Q: What does ωB97X-D3(BJ) give for gaseous Ti(iPr)(OMe)3⁺ (doublet, cation of: isopropyltrimethoxotitanium)?
A: The Ti-C distance (center to ligand) is 2.330 Å, the Ti-O distance (center to ligand) is 1.743 Å, the smallest C-Ti-O angle is 104 degrees, the largest C-Ti-O angle is 105 degrees, the smallest O-Ti-O angle is 113 degrees and the largest O-Ti-O angle is 114 degrees.

Q: What does ωB97X-D3(BJ) give for the TiHCl3···AlH2(CH3) product complex formed by gas-phase ligand exchange between Ti(CH3)Cl3 and AlH3 (spin singlet)?
A: The Ti-C distance (bond that the reaction breaks) is 4.05 Å, the Ti-C Mayer bond order (bond that the reaction breaks) is 0.00, the Al-H distance (bond that the reaction breaks) is 3.37 Å, the Al-H Mayer bond order (bond that the reaction breaks) is 0.00, the Ti-H distance (bond that the reaction forms) is 1.64 Å and the Ti-H Mayer bond order (bond that the reaction forms) is 0.93.

Task: estimate the PBE0-D3(BJ) result for gaseous Ti(nBu)Cl3.
Answer: Ti-C distance (centre to ligand) 2.020 Å, Ti-Cl distance (centre to ligand) 2.183 Å, intrinsic atomic orbital charge on the central Ti 1.24 e and Bader charge on the central Ti 2.00 e

Q: What does r²SCAN give for the Ti_Ru + C_i defect complex in hexagonal Ru [P63/mmc, hexagonal] (supercell with 96 lattice sites)?
A: The Ti-C distance (in the most stable configuration found) is 2.07 Å.